DFT results

When a free-standing 2D crystal of Sn2BiNbO6 (biaxial strain ε_∥ = +3.2%) is calculated with r2SCAN (remark: doubtful), the strain-induced change in total energy is 19.72 meV atom⁻¹.
We ran PBE on Li2NdMn3 [P6/mmm, #191] and found that its ΔH_f is 0.3 eV/atom.